## Hf2SnS5Se (P3m1), Br substituting for Se, 1 in 4
MACE-MPA-0+D3(BJ) (machine-learned potential) results
ΔE_sub: -0.64 eV

## Li2ScMnSe4 (P2/m), Bi substituting for Se (next to 3 Li, 2 Mn and 1 Sc), 1 in 16
PBEsol results
ΔE_sub: 2.10 eV

## B11 TiAg (P4/nmm), In substituting for Ag, 1 in 16
r2SCAN results
ΔE_sub: -0.22 eV

## InGaN2 (Pm), Zn substituting for Ga (site 2 of 3), 1 in 6
r2SCAN results
ΔE_sub: 2.33 eV

## Au₂Nb (P6/mmm, no. 191), Zn(Au) defect, 1 out of 18
HSE06 results
ΔE_sub: -0.10 eV

## Sn₃TiS₈ (P3̄m1, no. 164), N(S) defect (site 3 of 4), 1 out of 24
LDA results
remark: doubtful: it includes the strain energy of another functional's geometry
ΔE_sub: 2.41 eV

## InAgSe₂ (R3̄m, no. 166), Cu(Ag) defect, 1 out of 7
PET-OMat-S (machine-learned potential) results
ΔE_sub: 0.38 eV

## AlRu₄Nb₂Ti (R3̄m, no. 166), Pb(Al) defect, 1 out of 4
PET-OMAD-S (machine-learned potential) results
ΔE_sub: 3.05 eV

## tetragonal InTe, Ca(In) defect (10-fold site), 1 out of 16
SCAN+rVV10 results
remark: doubtful: the cell's symmetry or starting geometry may have kept it from a lower structure
ΔE_sub: -2.41 eV

## Pb₂Cd₂RbCs₃ (Pm, no. 6), Sn(Pb) defect (site 2 of 2), 1 out of 8
SOGGA results
remark: doubtful: it includes the strain energy of another functional's geometry
ΔE_sub: -0.25 eV

## beta-WSi₂, Al(W) defect, 1 out of 9
PET-OMat-S (machine-learned potential) results
ΔE_sub: 2.76 eV

## AuY₂ (Pnma, no. 62), Pd(Au) defect, 1 out of 8
r2SCAN results
ΔE_sub: 0.27 eV